Simulation summary

RPBE//rev-vdW-DF2 run on reaction Ru(C2H5)Cp(CO)2* → RuCp(CO)2* + C2H5* on Ru(0001) precovered with 3.1 C2H5 per nm², 1.59 nm² cell (remark: the barrier may be too high, as the path starts above the reactants' lowest state; any barrier to entering the layer is left out) finished: apparent activation energy relative to the gas-phase reactant = 1.10 eV
optB88-vdW//rev-vdW-DF2 run on reaction Rh(CH2CHCHCH2)(Cp)* → Rh(CH2CHCHCH)(Cp)* + H* on Rh(111) precovered with 10.2 O per nm², 1.57 nm² cell (remark: the same calculation in rev-vdW-DF2 missed its lab check on clean surfaces' barriers; any barrier to entering the layer is left out) finished: apparent activation energy relative to the gas-phase reactant = -0.21 eV
RPBE//rev-vdW-DF2 run on dissociation of Ir(acac)(CO)₂* into Ir(CO)₂* and acac* on Ir(111) holding 7.4 O adatoms per nm², 1.61 nm² cell, acac: acetylacetonate (remark: the barrier may be far too high, as the path may not begin at the reactant's lowest pose; DFT didn't follow the whole path) finished: apparent activation energy relative to the gas-phase reactant = 2.32 eV, change in transition-state energy from the clean surface, with both energies relative to the gas = 1.82 eV
optB88-vdW//rev-vdW-DF2 run on MoO₂Br₂* dissociation to MoOBr₂* + O* on Al/Mo(321) with 5.4 Al atoms/nm², 1.11 nm² cell (remark: the same calculation in rev-vdW-DF2 missed its lab check on clean surfaces' barriers) finished: apparent activation energy relative to the gas-phase reactant = -5.19 eV, change in transition-state energy from the clean surface, with both energies relative to the gas = 0.97 eV